compound, symmetry, system, functional, calculated band gap [eV]
Mg3Cd3SSe5, "P3m1, trigonal", -, HSE06, 2.07
MgPb3S2SeTe, "I4mm, tetragonal", uniaxial strain ε = +1.6% along [110], HSE06, 1.11